Simulation summary

We ran MS2 on Al2Ga2PAs2Sb in Cm (remark: doubtful: it includes the strain energy of another functional's geometry) and found that its energy of mixing from Ga4PAs2Sb and Al4PAs2Sb in the Cm structure is 12.78 meV/atom.